{"formula": "elementary step CHCHCHCHCCH* → CHCHCH* + CHCCH* on Si-terminated PtSi(011) (b < a < c setting)", "xc": "RPBE//rev-vdW-DF2", "ETS − EIS, with the adsorbed reactant as initial state [eV]": 1.63}
{"formula": "CH₂CCHCH(ads) → CH₂CCHC(ads) + H(ads) on the Ir(111) surface", "xc": "r2SCAN+rVV10//rev-vdW-DF2", "remark": "the same calculation in rev-vdW-DF2 missed its lab check", "ETS − EIS, with the adsorbed reactant as initial state [eV]": 0.45}
{"formula": "the reaction Cu(C2H4)* → Cu* + C2H4* on Al-terminated θ-CuAl2(001)", "xc": "rev-vdW-DF2", "remark": "this method missed its lab check", "ETS − EIS, with the adsorbed reactant as initial state [eV]": 0.18}
{"formula": "dissociation of adsorbed CH₃C(C)CH₃ into adsorbed CH₃C(C)CH₂ and an adsorbed H atom on Al-terminated γ-TiAl(110)", "xc": "RPBE//rev-vdW-DF2", "ETS − EIS, with the adsorbed reactant as initial state [eV]": 1.19}